Calculated properties

formula	space group	theory	average high-frequency dielectric constant	zero-frequency electronic refractive index (directional average)	optical birefringence (extraordinary minus ordinary)
LuGaAl2O6	R3m	N12	3.657	1.912	-0.043